{"formula": "organosilicate glass (SiCOH) with CH2 as a quarter of its bridges (modelled as Si32C16O48H32)", "case": "reaction Si-C + HCl → Si-Cl + H-C of one molecule with one Si-C bond, at one 1.87 Å bond picked for a low transition state, with the attacked Si bonded to 2 O and 2 C, and the leaving C to 2 H and 2 Si at angles of 108°, 108° and 120° to the bond, before the molecule comes", "xc": "r2SCAN+rVV10", "remark": "the glass is a bond-switching model", "Bader charge of the attacked Si [e]": 3.03, "Bader charge of the leaving C [e]": -1.44}
{"formula": "aluminum–yttrium neutral-atom pair in isolation", "case": "most stable electronic state found within the spin-unrestricted approach", "xc": "scalar-relativistic r2SCAN", "expectation value of S² (1.8 Å apart)": 0.00, "expectation value of S² (2 Å apart)": 2.03, "expectation value of S² (2.2 Å apart)": 2.05, "expectation value of S² (2.4 Å apart)": 2.72}
{"formula": "gaseous LaCl2(OtBu)", "xc": "PBE0-D3(BJ)", "La-Cl distance (centre to ligand) [Å]": 2.615, "La-O distance (centre to ligand) [Å]": 2.069, "intrinsic atomic orbital charge on the central La [e]": 1.21, "Bader charge on the central La [e]": 2.12}
{"formula": "hydrogenated amorphous silicon carbonitride (SiCN:H) with 39% H (modelled as Si36N22C28H54)", "case": "reaction Si-CH3 + H2O → Si-OH + CH4 of one molecule with one Si-CH3 bond, at one 1.87 Å bond picked as typical, with the attacked Si bonded to 1 H and 3 C, and the leaving C to 3 H and 1 Si at angles of 105°, 113° and 114° to the bond, in the product", "xc": "r2SCAN+rVV10", "remark": "the glass is a bond-switching model", "distance from the attacked Si to the molecule's O [Å]": 1.64}